First-principles data

Compound  Symmetry  System  Theory  Remark  Result
CaPt2GeSi(100) surface  No. 129  10.6 Å film  rev-vdW-DF2  -  N(E) within ~0.2 eV of E_F 0.399 states/eV per atom
YCu2Zn  No. 62  -  r2SCAN+SOC  -  mean atomic volume 16.6 Å³/atom
ScCu2Ag3  No. 44  -  GGA-PBEsol  -  calculated band gap 0.00 eV
Sn5Te6  C2/m  Se substituting for Te (site 1 of 2), 1 in 18  HSE  -  N(E) within ~0.4 eV of E_F 0.427 states/eV per atom
NbWO5  P4/nmm  -  MS0  -  mean atomic volume 14.3 Å³/atom
Cd2OSe  No. 36  -  BEEF-vdW  doubtful: it includes the strain energy of another functional's geometry  ΔH_f -0.74 eV atom⁻¹
U2Ir2In(100) surface  No. 127  3.8 Å film  TM  doubtful: it includes the strain energy of another functional's geometry  surface formation energy 1.98 J/m²
ScTeI  No. 156  neutral Te-on-I antisite defect (Te(I)), 27-atom cell  r2SCAN+D3(BJ)  -  calculated widest gap in the density of states around E_F 1.370 eV; calculated E_LUMO − E_HOMO 0.000 eV
mitrofanovite Pt3Te4  -  Zr-on-Pt substitution (Zr(Pt)) (next to 3 Pt and 3 Te), 1 in 12  vdW-DF2  -  substitution energy E_sub -1.16 eV
Heusler ScNi2In  -  -  GGA-PBEsol  -  N(E) within ~0.4 eV of E_F 0.670 states/eV per atom
Na4OI2(100) surface  No. 139  11.6 Å film  HSE  -  surface formation energy 0.26 J/m²
Ru2Al3  No. 139  -  r2SCAN+D3(BJ)+SOC  -  N(E) within ~0.4 eV of E_F 0.292 states/eV per atom
Sn5HgSe6  No. 12  -  r2SCAN+SOC  -  N(E) within ~0.4 eV of E_F 0.261 states/eV per atom
K4HClBr2  No. 10  S-on-Cl substitution (S(Cl)), 1 in 4  r²SCAN  -  substitution energy E_sub 3.37 eV
PtSnSe  Pca21  -  r²SCAN  -  mean atomic volume 21.0 Å³/atom
Fr3LuF6  I4/m  neutral F vacancy (4-fold site), 30-atom cell, from the pure elements  GGA-PBEsol  -  formation energy E_f 6.10 eV
LaNi2SbC  No. 63  -  r²SCAN  -  density 7.636 g/cc; mean distance to the closest neighbouring atom 2.135 angstrom; lattice parameter along the a axis 4.107 angstrom; lattice parameter b 12.01 angstrom; cell length c 6.883 angstrom; average distance from C to its 2 nearest neighbors 1.768 angstrom
ScIn2AlN4  No. 156  neutral Al-site vacancy (V(Al)), 32-atom cell, from the pure elements  r²SCAN  -  formation energy E_f 7.84 eV
ScHfSb  No. 129  -  optB88-vdW  -  N(E) within ~0.4 eV of E_F 0.831 states/eV per atom
LaY4Au5  P4/mmm  (110) surface, 5.0 Å film  r²SCAN  -  surface formation energy 1.00 J/m²
Mn2Zn5Ga  Pbam  Hg substituting for Ga, 1 in 4  BEEF-vdW  -  N(E) within ~0.4 eV of E_F 0.491 states/eV per atom; spin polarization P close to the Fermi level -18.49 %; net spin magnetic moment per cell 20.35 Bohr magnetons; largest atomic spin magnetic moment 2.816 Bohr magnetons
NiAs-type magnesium selenide  No. 194  neutral Se-site vacancy (V(Se)), 36-atom cell, Se-rich  r²SCAN  -  formation energy E_f 4.64 eV
Ge7Si7C2  No. 1  In-on-Si substitution (In(Si)) (site 2 of 7), 1 in 14  MS2  doubtful: it includes the strain energy of another functional's geometry  substitution energy E_sub 1.40 eV
CoPdNi2  I-4m2  neutral O interstitial, 32-atom cell  HSE  doubtful: the cells may be in different spin or electronic states, so their differences needn't come from the stated change  N(E) within ~0.4 eV of E_F 0.274 states/eV per atom; spin polarization P close to the Fermi level -29.39 %; net spin magnetic moment per cell 33.8 Bohr magnetons; largest atomic spin magnetic moment 2.367 Bohr magnetons